compound  case  theory  remark  log10 of the reaction rate per bond in 1/s from the Eyring equation at 80 °C with 1 M etchant
the aqueous oxidation of the Si-H bond of SiH2(CH3)-H (a cluster model of hydrogen-rich SiC or SiCO) by H2O2  3 further explicit waters, etchant at 1 mol/L, one-step oxidation  ωB97M-V/C-PCM//B3LYP-D4  this method missed its lab check; the change with temperature is unreliable  -10.1